First-principles data

ZrHf<sub>3</sub>O<sub>8</sub> in P1, No. 1; LDA+U; hole effective mass (harmonic mean over directions): 2.268 m0
matlockite-type BaFI; PBE+D3(BJ) (remark: doubtful); hole effective mass (harmonic mean over directions): 0.919 m0
HgMg<sub>3</sub>STe<sub>3</sub> in Pmm2, No. 25, +1% uniaxial strain along [100], other dimensions held; LAK; hole effective mass (harmonic mean over directions): 0.519 m0
GaLiSiO<sub>4</sub> in C2/m, No. 12, at 12 GPa; r²SCAN (remark: doubtful); hole effective mass (harmonic mean over directions): 1.637 m0
Cs2AgBiBr6 in Fm-3m, -0.75% uniaxial strain along [111]; GLLB-SC; hole effective mass (harmonic mean over directions): 0.397 m0
Li<sub>7</sub>NaO<sub>4</sub> in Cm, No. 8, -0.5% biaxial strain in the (010) plane; GGA-PBEsol (remark: doubtful); hole effective mass (harmonic mean over directions): 1.861 m0
silver tantalate (AgTaO<sub>3</sub>) in R-3c, No. 167, +4.5% uniaxial strain along [1-100], other dimensions held; GGA-PBEsol (remark: doubtful); hole effective mass (harmonic mean over directions): 1.277 m0
Al<sub>2</sub>InScO<sub>6</sub> in P-3m1, No. 164, at 3 GPa; GGA-PBEsol; hole effective mass (harmonic mean over directions): 1.553 m0